First-principles data

Calculations on cubic LiZrCo4 (space group F-43m, No. 216) with DFT-PBE yield an energy of formation of -0.16 eV per atom.
With r²SCAN+rVV10, we obtain for hexagonal Ni6GaGe (space group P-6m2, No. 187) an energy of formation of -0.25 eV per atom.